Task: estimate the EAM (force field) result for the Ni-Cu-Al compound Ni3Cu2Al (space group C2/m, #12) (remark: doubtful: the cell is unstable against strain in DFT).
Answer: c44 26.97 GPa, Poisson's ratio (Voigt–Reuss–Hill average) 0.386, longitudinal wave velocity of the polycrystalline aggregate 4.300 km s⁻¹, polycrystalline transverse sound velocity 1.850 km s⁻¹ and Debye temperature (elastic) 268.0 K

Q: What does EAM (force field) give for the Pt-Ni-Cu compound Pt3Ni4Cu (space group I4/mmm, #139)?
A: The c44 is 89.76 GPa, the Poisson's ratio (Voigt–Reuss–Hill average) is 0.370, the longitudinal wave velocity of the polycrystalline aggregate is 4.223 km s⁻¹, the polycrystalline transverse sound velocity is 1.919 km s⁻¹ and the Debye temperature (elastic) is 280.6 K.

Q: What does MACE-MPA-0 (machine-learned potential) give for the Ir-Hg-In compound Ir4HgIn3 (space group P4/mmm, #123) (remark: doubtful: it relaxed to a cell whose proportions differ from the given one's by over 8%)?
A: The c44 is 78.90 GPa, the Poisson's ratio (Voigt–Reuss–Hill average) is 0.384, the longitudinal wave velocity of the polycrystalline aggregate is 3.928 km s⁻¹, the polycrystalline transverse sound velocity is 1.705 km s⁻¹ and the Debye temperature (elastic) is 222.2 K.

Q: What does PET-OMat-S (machine-learned potential) give for the Sr-Au compound SrAu3 (space group R-3m, #166)?
A: The c44 is 14.86 GPa, the Poisson's ratio (Voigt–Reuss–Hill average) is 0.371, the longitudinal wave velocity of the polycrystalline aggregate is 2.595 km s⁻¹, the polycrystalline transverse sound velocity is 1.176 km s⁻¹ and the Debye temperature (elastic) is 135.5 K.

Task: estimate the SevenNet-l3i5 (machine-learned potential) result for the Mg-Zr-Pt compound MgZr2Pt9 (space group P4/mmm, #123).
Answer: c44 77.97 GPa, Poisson's ratio (Voigt–Reuss–Hill average) 0.351, longitudinal wave velocity of the polycrystalline aggregate 4.211 km s⁻¹, polycrystalline transverse sound velocity 2.018 km s⁻¹ and Debye temperature (elastic) 266.1 K

Q: What does SevenNet-l3i5 (machine-learned potential) give for the calcium platinum nitride CaPtN (space group P4_2/mmc, #131)?
A: The c44 is 27.45 GPa, the Poisson's ratio (Voigt–Reuss–Hill average) is 0.311, the longitudinal wave velocity of the polycrystalline aggregate is 4.253 km s⁻¹, the polycrystalline transverse sound velocity is 2.227 km s⁻¹ and the Debye temperature (elastic) is 288.8 K.

Task: estimate the PET-OMat-S (machine-learned potential) result for the Ba-Pd-Ni compound BaPd3Ni2 (space group P6/mmm, #191).
Answer: c44 51.72 GPa, Poisson's ratio (Voigt–Reuss–Hill average) 0.314, longitudinal wave velocity of the polycrystalline aggregate 4.206 km s⁻¹, polycrystalline transverse sound velocity 2.192 km s⁻¹ and Debye temperature (elastic) 278.3 K

Task: estimate the PET-OMat-S (machine-learned potential) result for Mg2 Se1 Te5 Zn4 (space group P3m1, #156) (fixed Cd2Zn4SeTe5 cell).
Answer: c44 14.16 GPa, Poisson's ratio (Voigt–Reuss–Hill average) 0.297, longitudinal wave velocity of the polycrystalline aggregate 3.562 km s⁻¹, polycrystalline transverse sound velocity 1.913 km s⁻¹ and Debye temperature (elastic) 203.0 K

Q: What does MACE-MPA-0 (machine-learned potential) give for ordered PbS0.25Te0.75 (space group R3m, #160)?
A: The c44 is 21.40 GPa, the Poisson's ratio (Voigt–Reuss–Hill average) is 0.262, the longitudinal wave velocity of the polycrystalline aggregate is 2.473 km s⁻¹, the polycrystalline transverse sound velocity is 1.405 km s⁻¹ and the Debye temperature (elastic) is 142.1 K.

Task: estimate the MACE-MPA-0 (machine-learned potential) result for the cobalt copper antimonide CoCuSb3 (space group P6_3mc, #186).
Answer: c44 24.60 GPa, Poisson's ratio (Voigt–Reuss–Hill average) 0.378, longitudinal wave velocity of the polycrystalline aggregate 3.858 km s⁻¹, polycrystalline transverse sound velocity 1.709 km s⁻¹ and Debye temperature (elastic) 209.3 K

Q: What does r2SCAN give for ScPtAgAl (space group F-43m) (on the lattice of ScPtCuAl)?
A: The c44 is 75.73 GPa, the Poisson's ratio (Voigt–Reuss–Hill average) is 0.385, the longitudinal wave velocity of the polycrystalline aggregate is 5.111 km s⁻¹, the polycrystalline transverse sound velocity is 2.212 km s⁻¹ and the Debye temperature (elastic) is 299.2 K.

Q: What does PET-OMat-S (machine-learned potential) give for the nickel iridium silicide NiIr2Si2 (space group P-3m1, #164)?
A: The c44 is 66.89 GPa, the Poisson's ratio (Voigt–Reuss–Hill average) is 0.345, the longitudinal wave velocity of the polycrystalline aggregate is 5.116 km s⁻¹, the polycrystalline transverse sound velocity is 2.490 km s⁻¹ and the Debye temperature (elastic) is 347.6 K.